DFT results

rev-vdW-DF2 gives the band of the bend of OH bonded to Si (mixed with the Si-O stretch of OH bonded to Si; motion of the slab's own bonds; the 3rd highest in wavenumber of 3 such; one mode per cell) at the reacting site before the step O-Ru(C5H5)(CO)2* + H2O → O-Ru(OH)(CO)2* + CpH (earlier: RuCpEt(CO)2 binds at O-H and loses Et as C2H6) on α-cristobalite SiO2(101) slab bearing 4.9 single silanols (≡Si-OH) per square nanometer of surface (A_cell = 1.6 nm²) (remark: not checked against measurements) an infrared intensity I_⊥ (per cell, field perpendicular to the surface plane) of 33 km/mol.